Calculated properties

CdPbSTe in R3m (external pressure of 1 GPa) was studied in HSE06, where its calculated minimum vertical band gap equals 1.164 eV.

Within WC, NiSnZr half-Heusler is found to have a K0 of 135 GPa.

InPt2Pu2 in P4/mbm was studied in PET-OMat-S (machine-learned potential) (remark: not the ground state), where its E_f equals -0.82 eV atom⁻¹.

MnFeSe2 in P-4m2 (+3% uniaxial strain along [001]) was studied in rev-vdW-DF2, where its mean atomic volume equals 18.5 A^3/atom.

AlPd8 in I4/mmm was studied in r2SCAN, where its average DOS within approximately ±0.2 eV of the Fermi level equals 1.037 states/eV per atom.

Within CHGNet 0.3.0 (machine-learned potential), ScP in P-6m2 (-3% uniaxial strain along [11-20]) is found to have an E_strained − E_unstrained of 4.817 meV atom⁻¹ and a σ (uniaxial, tension positive) of -2.425 GPa.

C10H10Cl4N2Zn in P21/c was studied in CAM-B3LYP, where its calculated minimum vertical band gap equals 6.373 eV.

Mg4Ge3Se5Te2 in R3m was studied in SCAN, where its mean atomic volume equals 22.7 A^3/atom.

Na2SSe3Ta2 in P3m1 (-2% isotropic strain within the (0001) plane) was studied in HSE06, where its strain perpendicular to the (0001) plane equals 1.150 %.

Within r2SCAN, Pb3S2Te in P-3m1 (P-3m1 chemical order, 17% hetero-pairs) is found to have a mean atomic volume of 29.2 A^3/atom.

Within PBEsol, Ge4O7S in R3 is found to have an absorption edge at α = 10 μm⁻¹ of 2.091 eV, a R(589 nm) of 24.81 %, a n(589 nm) of 2.895, an extinction coefficient at 589 nm of 0.478, a n(193 nm) of 2.412 and an extinction coefficient at 193 nm of 1.194.

Within CHGNet 0.3.0 (machine-learned potential), Hg4Se3Te in R3m (-1% isotropic strain within the (0001) plane) is found to have an E_strained − E_unstrained of 0.419 meV atom⁻¹ and a mean biaxial stress (tension positive) of -0.143 GPa.